{"formula": "tetragonal HfTiAu2", "sg": "#99", "xc": "LDA", "density of states within about 0.2 eV of the Fermi level [states/eV per atom]": 0.507, "mean Fermi velocity [10⁵ m/s]": 4.470}
{"formula": "tetragonal Sc2RuIn", "sg": "#123", "case": "at 6 gigapascals", "xc": "mBEEF", "density of states within about 0.2 eV of the Fermi level [states/eV per atom]": 0.345, "mean Fermi velocity [10⁵ m/s]": 5.769}
{"formula": "tetragonal Ir10NiPt", "sg": "#139", "xc": "r²SCAN+rVV10", "volume [Å³ per atom]": 13.9}
{"formula": "monoclinic Sn2Nb2O7", "sg": "#12", "xc": "GGA-PBEsol", "formation energy [eV per atom]": -2.16}